First-principles data

Compound	System	Functional	Remark	Result
an isolated pair of neutral K and Cd atoms	lowest electronic state found, classical scattering by the repulsive part of the potential, by centre-of-mass energy	scalar-relativistic LDA	not checked against measurements	momentum-transfer cross section (at 100 eV) 4.26 Å²; momentum-transfer cross section (at 300 eV) 2.54 Å²; momentum-transfer cross section (at 1000 eV) 1.36 Å²; momentum-transfer cross section (at 3000 eV) 0.673 Å²
isolated neutral Ne–Sr atom pair	lowest electronic state found, classical scattering by the repulsive part of the potential, by centre-of-mass energy	scalar-relativistic LDA	not checked against measurements	momentum-transfer cross section (at 100 eV) 3.11 Å²; momentum-transfer cross section (at 300 eV) 1.78 Å²; momentum-transfer cross section (at 1000 eV) 0.880 Å²; momentum-transfer cross section (at 3000 eV) 0.395 Å²
isolated neutral Cu–Sn atom pair	lowest electronic state found, classical scattering by the repulsive part of the potential, by centre-of-mass energy	scalar-relativistic PBE0	not checked against measurements	momentum-transfer cross section (at 100 eV) 4.35 Å²; momentum-transfer cross section (at 300 eV) 2.81 Å²; momentum-transfer cross section (at 1000 eV) 1.52 Å²; momentum-transfer cross section (at 3000 eV) 0.810 Å²
isolated neutral He–S atom pair	lowest electronic state found, classical scattering by the repulsive part of the potential, by centre-of-mass energy	scalar-relativistic ωB97M-V	not checked against measurements	momentum-transfer cross section (at 100 eV) 1.08 Å²; momentum-transfer cross section (at 300 eV) 0.519 Å²; momentum-transfer cross section (at 1000 eV) 0.166 Å²; momentum-transfer cross section (at 3000 eV) 0.0478 Å²
isolated neutral H–Zr atom pair	lowest electronic state found, classical scattering by the repulsive part of the potential, by centre-of-mass energy	scalar-relativistic ωB97M-V	not checked against measurements	momentum-transfer cross section (at 100 eV) 1.11 Å²; momentum-transfer cross section (at 300 eV) 0.501 Å²; momentum-transfer cross section (at 1000 eV) 0.165 Å²; momentum-transfer cross section (at 3000 eV) 0.0519 Å²
isolated neutral H–Bi atom pair	lowest electronic state found, classical scattering by the repulsive part of the potential, by centre-of-mass energy	scalar-relativistic ωB97M-V	not checked against measurements	momentum-transfer cross section (at 100 eV) 1.33 Å²; momentum-transfer cross section (at 300 eV) 0.647 Å²; momentum-transfer cross section (at 1000 eV) 0.250 Å²; momentum-transfer cross section (at 3000 eV) 0.0907 Å²
isolated neutral Rb–Cs atom pair	lowest electronic state found, classical scattering by the repulsive part of the potential, by centre-of-mass energy	scalar-relativistic LDA	not checked against measurements	momentum-transfer cross section (at 100 eV) 6.11 Å²; momentum-transfer cross section (at 300 eV) 3.60 Å²; momentum-transfer cross section (at 1000 eV) 1.88 Å²; momentum-transfer cross section (at 3000 eV) 0.992 Å²
isolated neutral O–Hf atom pair	lowest electronic state found, classical scattering by the repulsive part of the potential, by centre-of-mass energy	scalar-relativistic r²SCAN	not checked against measurements	momentum-transfer cross section (at 100 eV) 2.69 Å²; momentum-transfer cross section (at 300 eV) 1.70 Å²; momentum-transfer cross section (at 1000 eV) 0.900 Å²; momentum-transfer cross section (at 3000 eV) 0.438 Å²
isolated neutral Ba–Pt atom pair	lowest electronic state found, classical scattering by the repulsive part of the potential, by centre-of-mass energy	scalar-relativistic CCSD(T)	not checked against measurements; less sure, as one determinant describes the pair poorly	momentum-transfer cross section (at 1000 eV) 2.28 Å²; momentum-transfer cross section (at 3000 eV) 1.28 Å²
isolated neutral Mn–Tc atom pair	lowest electronic state found, classical scattering by the repulsive part of the potential, by centre-of-mass energy	scalar-relativistic ωB97M-V	not checked against measurements	momentum-transfer cross section (at 100 eV) 3.54 Å²; momentum-transfer cross section (at 300 eV) 2.32 Å²; momentum-transfer cross section (at 1000 eV) 1.35 Å²; momentum-transfer cross section (at 3000 eV) 0.712 Å²
pair of neutral Tl atoms in vacuum	lowest electronic state found, classical scattering by the repulsive part of the potential, by centre-of-mass energy	scalar-relativistic PBE0	not checked against measurements	momentum-transfer cross section (at 100 eV) 6.32 Å²; momentum-transfer cross section (at 300 eV) 4.22 Å²; momentum-transfer cross section (at 1000 eV) 2.48 Å²; momentum-transfer cross section (at 3000 eV) 1.43 Å²
isolated neutral Mg–Ag atom pair	lowest electronic state found, classical scattering by the repulsive part of the potential, by centre-of-mass energy	scalar-relativistic CCSD(T)	not checked against measurements	momentum-transfer cross section (at 100 eV) 3.64 Å²; momentum-transfer cross section (at 300 eV) 2.18 Å²; momentum-transfer cross section (at 1000 eV) 1.07 Å²; momentum-transfer cross section (at 3000 eV) 0.510 Å²
isolated neutral Ti–Sn atom pair	lowest electronic state found, classical scattering by the repulsive part of the potential, by centre-of-mass energy	scalar-relativistic r²SCAN	not checked against measurements	momentum-transfer cross section (at 100 eV) 4.58 Å²; momentum-transfer cross section (at 300 eV) 2.75 Å²; momentum-transfer cross section (at 1000 eV) 1.43 Å²; momentum-transfer cross section (at 3000 eV) 0.734 Å²
an isolated pair of neutral Cl and Sn atoms	lowest electronic state found, classical scattering by the repulsive part of the potential, by centre-of-mass energy	scalar-relativistic LDA	not checked against measurements	momentum-transfer cross section (at 100 eV) 4.27 Å²; momentum-transfer cross section (at 300 eV) 2.55 Å²; momentum-transfer cross section (at 1000 eV) 1.34 Å²; momentum-transfer cross section (at 3000 eV) 0.650 Å²
an isolated pair of neutral Ti and V atoms	lowest electronic state found, classical scattering by the repulsive part of the potential, by centre-of-mass energy	scalar-relativistic MP2	not checked against measurements; less sure, as one determinant describes the pair poorly; far from CCSD(T), as second order isn't enough	momentum-transfer cross section (at 100 eV) 2.90 Å²; momentum-transfer cross section (at 300 eV) 1.80 Å²; momentum-transfer cross section (at 1000 eV) 0.975 Å²; momentum-transfer cross section (at 3000 eV) 0.469 Å²
isolated neutral B–Sb atom pair	lowest electronic state found, classical scattering by the repulsive part of the potential, by centre-of-mass energy	scalar-relativistic CCSD(T)	not checked against measurements	momentum-transfer cross section (at 100 eV) 2.67 Å²; momentum-transfer cross section (at 300 eV) 1.49 Å²; momentum-transfer cross section (at 1000 eV) 0.695 Å²; momentum-transfer cross section (at 3000 eV) 0.294 Å²
isolated neutral Br–Ba atom pair	lowest electronic state found, classical scattering by the repulsive part of the potential, by centre-of-mass energy	scalar-relativistic Hartree-Fock	not checked against measurements	momentum-transfer cross section (at 100 eV) 5.88 Å²; momentum-transfer cross section (at 300 eV) 3.50 Å²; momentum-transfer cross section (at 1000 eV) 1.85 Å²; momentum-transfer cross section (at 3000 eV) 0.967 Å²
isolated neutral Sc–Ru atom pair	lowest electronic state found, classical scattering by the repulsive part of the potential, by centre-of-mass energy	scalar-relativistic LDA	not checked against measurements	momentum-transfer cross section (at 100 eV) 3.56 Å²; momentum-transfer cross section (at 300 eV) 2.34 Å²; momentum-transfer cross section (at 1000 eV) 1.32 Å²; momentum-transfer cross section (at 3000 eV) 0.668 Å²
isolated neutral Ir–Bi atom pair	lowest electronic state found, classical scattering by the repulsive part of the potential, by centre-of-mass energy	scalar-relativistic LDA	not checked against measurements	momentum-transfer cross section (at 100 eV) 6.02 Å²; momentum-transfer cross section (at 300 eV) 4.06 Å²; momentum-transfer cross section (at 1000 eV) 2.40 Å²; momentum-transfer cross section (at 3000 eV) 1.39 Å²
an isolated pair of neutral As and Ru atoms	lowest electronic state found, classical scattering by the repulsive part of the potential, by centre-of-mass energy	scalar-relativistic PBE0	not checked against measurements	momentum-transfer cross section (at 100 eV) 4.38 Å²; momentum-transfer cross section (at 300 eV) 2.82 Å²; momentum-transfer cross section (at 1000 eV) 1.52 Å²; momentum-transfer cross section (at 3000 eV) 0.816 Å²
pair of neutral N atoms in vacuum	lowest electronic state found, classical scattering by the repulsive part of the potential, by centre-of-mass energy	scalar-relativistic CCSD(T)	not checked against measurements; less sure, as one determinant describes the pair poorly	momentum-transfer cross section (at 1000 eV) 0.235 Å²; momentum-transfer cross section (at 3000 eV) 0.0776 Å²
isolated neutral Cl–Sb atom pair	lowest electronic state found, classical scattering by the repulsive part of the potential, by centre-of-mass energy	scalar-relativistic PBE0	not checked against measurements	momentum-transfer cross section (at 100 eV) 4.48 Å²; momentum-transfer cross section (at 300 eV) 2.65 Å²; momentum-transfer cross section (at 1000 eV) 1.36 Å²; momentum-transfer cross section (at 3000 eV) 0.660 Å²
isolated neutral Cl–Rb atom pair	lowest electronic state found, classical scattering by the repulsive part of the potential, by centre-of-mass energy	scalar-relativistic MP2	not checked against measurements	momentum-transfer cross section (at 100 eV) 4.24 Å²; momentum-transfer cross section (at 300 eV) 2.46 Å²; momentum-transfer cross section (at 1000 eV) 1.16 Å²
isolated neutral Nb–Ta atom pair	lowest electronic state found, classical scattering by the repulsive part of the potential, by centre-of-mass energy	scalar-relativistic CCSD(T)	not checked against measurements	momentum-transfer cross section (at 100 eV) 4.66 Å²; momentum-transfer cross section (at 300 eV) 3.16 Å²; momentum-transfer cross section (at 1000 eV) 1.87 Å²; momentum-transfer cross section (at 3000 eV) 1.05 Å²